Calculated properties

1. Mo(110) with 0.5 ML O in threefold hollows, (2×1), band of the up-and-down vibration of H bonded to three Mo (mixed with the in-plane vibration of H bonded to three Mo; one mode per cell) at the reacting site after the step H2O → OH* + H* (H2O dissociates at a bond to H), 1.1 nm² cell: r²SCAN+rVV10 (remark: not checked against measurements; the product may have lower forms) IR intensity per cell with the field normal to the surface 2.4 km/mol
2. a layer of atomic F on the Si-terminated TaSi2(10-12) surface, 4.9 F atoms/nm²: r²SCAN+rVV10 on rescaled rev-vdW-DF2 geometries (remark: the same calculation in rev-vdW-DF2 missed its lab check on pure metals) mean adsorption energy per adsorbed F atom with respect to gaseous HF minus 0.5 H₂, negative = exothermic -1.37 eV
3. a shorted capacitor of polar (Pca21) Hf0.5Zr0.5O2 (001) between Mo(110) electrodes, 8 cation planes thick, ordered alloy, bcc Mo strained to fit the film, abrupt single-domain model, polarization counted from cubic fluorite, with Mo in place of all the outermost cations and 1 O added for each outermost cation at its top interface, polarized away from the top interface: RPBE on r²SCAN+rVV10 geometries (remark: not checked against measurements; sensitive to spin; the film became distorted at an interface) change in the top electron barrier on going from the stoichiometric to the off-stoichiometric interface 1.05 eV
4. zinc-blende ZnS, H interstitial defect, net spin 0 μB at charge +1 and 1 μB at charge 0: HISS (remark: a lower electronic state was found; one charge is never the lowest (negative U); one vibration describes it poorly; from an extrapolated curve; such barriers missed their lab check, and real ones can be far lower) classical electron-capture energy barrier from the crossing of the configuration-coordinate curves, initial charge +1 0.15 eV
5. interstitial H near the interface of SiO2 on Si(111), 3.4 Å into the amorphous SiO2 from interface 1, bonded to 1 O at charge +1, bonded to 1 Si at charge -1: hybrid DFT (HSE06) (remark: one site in one model; includes a wider rearrangement of the stack; its rebonding leaves an atom further out short of a bond; the H stays a proton, with its electrons on the stack's own atoms; this method missed its lab check) spacing of the (q/q−1) and (q+1/q) charge transition levels, U_eff = ε(q/q−1) − ε(q+1/q), at q = 0 -1.02 eV
6. orthorhombic Sb₂Se₃ (Pnma, orthorhombic), W interstitial defect: hybrid DFT (HSE06) (remark: a lower state may be missing; a charge may not be stable; a further charge may be stable; this method missed its lab check) maximum stable charge state, q_max 6 e, lowest stable net charge -4 e
7. 4H-SiC (P6₃mc, hexagonal), Ga replacing Si next to a H interstitial defect, on the quasi-cubic site of Si, net spin 1 μB at charge -1 and 0 μB at charge -2: hybrid DFT (HSE06) (remark: one charge is never the lowest (negative U); the pair isn't bound at some charges; such barriers missed their lab check, and real ones can be far lower) classical electron-capture energy barrier from the crossing of the configuration-coordinate curves, initial charge -1 0.17 eV, nonradiative electron capture barrier in the Marcus approximation, charge state -1 before capture 0.21 eV, Marcus activation energy for hole capture by the defect in charge state -2 0.28 eV
8. monoclinic HfO₂ (P2₁/c, monoclinic), W replacing Hf next to the Hf vacancy, net spin 2 μB at charge +2 and 1 μB at charge +1: DFT (r2SCAN) (remark: the same atoms are lower as another defect; the pair isn't bound at some charges) configuration coordinate displacement ΔQ for the +2/+1 transition 3.67 amu^½ Å, maximum displacement of any atom between the q = +2 and q = +1 geometries 0.28 angstrom
9. Ni₂Si(100) (δ phase, Ni termination) with Pd on one top-plane Ni site, axes b < a < c: rev-vdW-DF2 (remark: this method missed its lab check on pure metals) segregation energy ΔE_seg referenced to a like site 4.4 Å beneath the surface (negative values favour this site) -0.43 eV
10. monoclinic ZrO₂, vanadium replacing Zr, charge -2, spin 3/2, about C1 symmetry, nucleus: O with 3 Zr at 2.08 to 2.15 Å, 2.71 Å from the atom with the most spin: r²SCAN on HSE06 geometries ¹⁷O CQ 1.67 MHz, atomic spin population (Voronoi partitioning) 0.028 electrons
11. Mg3CdTe4 (P-43m), C on Cd's site, an ordered alloy: r²SCAN+rVV10 C local moment for q = -1 (PAW sphere) 0.42 Bohr magnetons
12. IrF₆–purge–Si₃H₈–purge sequence for thermal ALD of IrSi on the Si-terminated IrSi(011) substrate (lattice constants b < a < c), doses: 10 Pa for 2 s then 100 Pa for 10 s, with 5 s purges: a mean-field microkinetic model on rev-vdW-DF2 (worse than guessing on published processes) (remark: this model missed its lab check; depends on steps whose barriers are unknown; saturation is unsure, as dense layers rebuild the surface; rests on which adsorbates are assumed to crowd each other; by-products leave only because the model's crowding weakens their binding; a dose's limit may be the assumed depth at some temperatures) ALD window lower temperature limit, 50–400 °C scan 50 °C, highest temperature of the ALD window, scanned from 50 to 400 °C 50 °C
13. amorphous oxide of Ga and Zn in the atomic ratio 1:1, O atom (bonded to 4 Zn; 2.92 Å from the defect) at interstitial H (charge -1; as a hydroxyl; nearest metals Zn at 2.3 Å, Zn at 2.4 Å, Ga at 2.6 Å, Zn at 2.9 Å and Ga at 2.9 Å): DFT (r2SCAN) (remark: not checked against measurements; a learned potential made the glass; metals trap two of the electrons; includes a lasting rearrangement of the glass; without the cell's charged background, about 0.2 eV higher per unit of positive charge; with the core hole its sign may differ) ΔEB(O 1s, initial state) with respect to the pristine-film O average 0.33 eV, O 1s binding energy shift in the initial-state approximation, relative to the same atom without the defect 0.71 eV
14. the transition state of the gas-phase protolysis RuCp2 + CH3SH → Ru(CH3S)Cp + CpH, singlet path: ωB97X-D3(BJ) absolute value of the imaginary frequency 1244 cm^-1, sum of Hirshfeld charges on the atoms of the first reactant 0.05 e
15. Ru(s) formation from Ru(CH₂CHCHCH₂)(CO)₃(g) and 4 HCHO(g) with 2 C₂H₂(g), 7 CO(g) and 5 H₂(g) as by-products: ωB97M(2) with measured sublimation enthalpies (remark: the same calculation in ωB97M-V missed its lab check) ΔH_298K for the reaction 5.91 eV
16. unsaturated Si bond with three Si back-bonds near the SiO₂/Si₀.₇₅Ge₀.₂₅(001) interface, Si₀.₇₅Ge₀.₂₅ being strained to Si, 0.8 Å into the Si0.75Ge0.25 from interface 2, total charge +1, reaction: Si-F → bare Si + F in a nearby bond: DFT (r2SCAN) (remark: one path at one site in one model; the products have a lower arrangement; not checked against measurements) reverse activation energy 0.61 eV
17. short-circuited Rh/o-Hf₀.₅Zr₀.₅O₂/Rh heterostructure (polar Pca2_1 phase, all layers (111)-oriented), 6 cation planes thick, ordered alloy, fcc Rh strained to fit the film, abrupt single-domain model, polarization counted from cubic fluorite, with 1/2 O added and 1/2 H added for each outermost cation at its top interface, at the bottom electrode: PBEsol with a finer k-mesh on r²SCAN+rVV10 geometries (remark: the same calculation in r2SCAN+rVV10 missed its lab check; includes any change in the interface's bonding) ferroelectric modulation of the electron barrier height (polarisation away from minus towards the electrode) -0.09 eV
18. clean Al(111), ordered monolayer of the phosphonic acid C6H2F5O3P (R-PO(OH)2 → RPO3H* + ½ H2, R = pentafluorophenyl), 2.9 molecules per nm², 1 per cell: optB88-vdW on rev-vdW-DF2 geometries (remark: this kind of calculation missed its lab check; such changes were mostly too negative; noisy by about 0.05 eV; a thicker slab binds a little more weakly) change in work function after coating (Δφ) -0.30 eV
19. cubic Y₂O₃, O vacancy next to the Y vacancy, charge 0, spin 1/2, on the Y site with 6 O at a mean 2.28 Å, about C1 symmetry, nucleus: O with 4 Y at 2.28 to 2.32 Å, 2.81 Å from the atom with the most spin: DD-PBE0 on HSE06 geometries (remark: this charge is never the stable one) isotropic ¹⁷O HFCC -13.4 MHz, electron–nuclear dipolar coupling constant T for ¹⁷O (A∥ = A_iso + 2T) -9.95 MHz, ¹⁷O CQ 0.92 MHz, atomic spin population (Voronoi partitioning) 0.055 electrons
20. CH₂CHCH adsorbed on the I-precovered (3.0 nm⁻²), Al/Rh-terminated RhAl(110) surface, 1.01 nm² cell: rev-vdW-DF2 net Bader charge of the adsorbate -0.91 e, work function shift upon adsorption -0.16 eV, harmonic ν_max of the adsorbate 3020 cm^-1
21. alpha-Ge, Si on a lattice site next to a monovacancy, net spin 1 μB at charge -1 and 2 μB at charge -2: DD-r²SCAN (remark: the spin is unsure; the pair isn't bound at some charges) ε(−/2−) − Ev 0.35 eV, Ec − ε(−/2−) 0.36 eV
22. Ge dangling bond (backed by two Si and one Ge) with added OH near the interface of SiO2 on relaxed Si0.25Ge0.75(001), 0.9 Å into the Si0.25Ge0.75 from interface 1: hybrid DFT (HSE06) (remark: one site in one model) net spin moment of the cell at charge 0 0.00 Bohr magnetons
23. gaseous SiCl2(SMe), name: dichloro(methanethiolato)silicon: binary-encounter-Bethe (BEB) theory on G0W0 levels//ωB97X-D3(BJ) (remark: this method missed its lab check) maximum total EI cross section 17.0 Å²
24. zinc-blende BAs, C replacing As next to a H interstitial defect, charge 0: DFT (r2SCAN) (remark: such values missed their lab check; one k-point can split like atoms by about 0.3 eV) initial-state As 3d core-level binding-energy shift relative to the perfect crystal, averaged over 3 atoms 3.2 Å from the defect center 0.14 eV, initial-state As 3d core-level binding-energy shift relative to the perfect crystal, averaged over 4 atoms 3.3 Å from the defect center -0.06 eV, initial-state As 3d core-level binding-energy shift relative to the perfect crystal, averaged over 3 atoms 3.6 Å from the defect center -0.09 eV
25. hexagonal Mg (P6₃/mmc, hexagonal), cleavage along the (112̄0) plane, cut between atomic planes 1.59 Å apart: DFT (r2SCAN) cleavage stress σ at an opening of 1.4 Å (unrelaxed) 6.66 GPa, cleavage stress σ at an opening of 1.9 Å (unrelaxed) 4.54 GPa, cleavage stress σ at an opening of 2.6 Å (unrelaxed) 2.34 GPa, cleavage stress σ at an opening of 3.6 Å (unrelaxed) 0.88 GPa
26. amorphous oxide of Ga and Zn in the atomic ratio 5:1, O atom (bonded to 2 Ga and 1 Zn; 3.23 Å from the defect) at an O vacancy (charge +2; the missing O was bonded to 3 Ga; nearest metals Ga at 1.7 Å, Ga at 2.4 Å, Ga at 2.7 Å, Ga at 2.9 Å and Ga at 3.2 Å): DFT (r2SCAN) (remark: such values missed their lab check; a learned potential made the glass) nuclear quadrupole coupling constant C_Q of ¹⁷O 5.29 MHz, asymmetry ηQ of the quadrupole coupling tensor 0.41
27. amorphous oxide of In and Ga in the atomic ratio 1:1, O atom (bonded to 3 Ga; 3.21 Å from the defect) at an O vacancy holding two H (charge 0; as two H on metals; the missing O was bonded to 2 In and 1 Ga; nearest metals Ga at 1.7 Å, In at 2.2 Å, In at 2.2 Å, In at 3.6 Å and Ga at 3.7 Å): DFT (r2SCAN) (remark: not checked against measurements; a learned potential made the glass; with the core hole its sign may differ) ΔEB(O 1s, initial state) with respect to the pristine-film O average 0.91 eV, O 1s binding energy shift in the initial-state approximation, relative to the same atom without the defect 0.00 eV
28. an O vacancy near the interface of orthorhombic HfO2(100) on amorphous Al2O3, 0.0 Å into the amorphous Al2O3 from interface 1, total charge +1, reaction: H in the O vacancy → the vacancy + H on a nearby anion: hybrid DFT (HSE06) (remark: one path at one site in one model; the products have a lower arrangement; not checked against measurements) reverse activation energy 0.11 eV, reaction energy, ΔE 2.58 eV
29. Si on C's site near the interface of nitrided SiO2 on the polar faces of 4H-SiC, 3.1 Å into the 4H-SiC from interface 2, the C face, (000-1), of 4H-SiC against nitrided SiO2, at a site bonded to 4 Si, Fermi level at the VBM of 4H-SiC, against Si and graphite: DFT (r2SCAN) (remark: one site in one model; includes a wider rearrangement of the stack; not converged with the cell's size; not checked against measurements) formation energy of the defect with charge q = +4 3.40 eV, formation energy of the defect with charge q = +3 3.35 eV
30. cubic TaC (Fm3̄m, cubic), migration of the S interstitial, at rest S takes a site of C and pushes that atom out: RPBE + harmonic transition-state theory on rescaled r²SCAN geometries and vibrations (remark: not checked against measurements; the small cell strains the interstitial, raising its energy; the small cell strains the saddle, raising its energy; most of the impurity would be trapped at vacancies, so a measured diffusivity would be lower) log₁₀ D (D in m²/s) at 100 °C -44.9, log₁₀ D (D in m²/s) at 400 °C -28.1, log₁₀ D (D in m²/s) at 800 °C -20.3, activation energy for diffusion from the Arrhenius slope at 400 °C 2.79 eV, log₁₀[D₀/(m² s⁻¹)] at 400 °C -7.3
31. excess K atom in non-crystalline Ru₅₀Zr₅₀, relaxed from the largest voids, mean over sites: DFT (r2SCAN) (remark: a learned potential made the glass) Bader charge of K at the saddle point of the lowest-barrier hop 0.49 e, QTAIM atomic volume of K at the saddle point of the hop with the smallest migration barrier 15.5 Å3, m_K at the transition state (TS) of the lowest-barrier hop 0 Bohr magnetons, K nearest-neighbor distance in the transition state of the easiest hop 2.69 angstrom
32. hexagonal MoP (P6̄m2, hexagonal), vacancy-mediated migration of Fe, on Mo's site, paired with a vacancy of Mo: RPBE on r²SCAN geometries (remark: not checked against measurements) solute–vacancy binding enthalpy at 0 K (positive when the pair is bound) 0.06 eV